{"formula": "orthorhombic Y₄Se₃O₄", "sg": "Amm2", "xc": "DFT (r2SCAN)", "volume [Å³/atom]": 18.0}
{"formula": "orthorhombic ordered K₂Si₀.₅Ge₀.₅P₂", "sg": "I222", "case": "-1% uniaxial strain along [001]", "xc": "PET-MAD-S 1.6+D3(BJ) (machine-learned potential)", "volume [Å³/atom]": 26.9}
{"formula": "tetragonal AgCu₂PSe₄", "sg": "I4̄2m", "xc": "DFT (PBEsol)", "remark": "without LO-TO splitting", "maximum zone-center phonon frequency (no LO-TO splitting) [1/cm]": 357}
{"formula": "tetragonal Zr₂WSi₂", "sg": "P4/mbm", "xc": "r²SCAN+SOC", "mean density of states in a window of roughly ±0.2 eV centred on EF [states/eV per atom]": 0.278}
{"formula": "cubic Li₂AuCl", "sg": "Fm3̄m", "xc": "hybrid DFT (HSE06)", "computed band gap [eV]": 1.28}
{"formula": "rhombohedral La₂NiSn", "sg": "R3m", "xc": "PET-OMat-S (machine-learned potential)", "lowest q = 0 optical phonon frequency ν_opt (minus sign if imaginary) [1/cm]": 83.12}
{"formula": "tetragonal MgLi₄P₂", "sg": "P4₂/mnm", "xc": "PET-OMAD-S (machine-learned potential)", "lowest q = 0 optical phonon frequency ν_opt (minus sign if imaginary) [1/cm]": -49.24}
{"formula": "monoclinic NbV₃S₁₀", "sg": "Pm", "xc": "rVV10", "enthalpy of formation [eV/atom]": -0.73}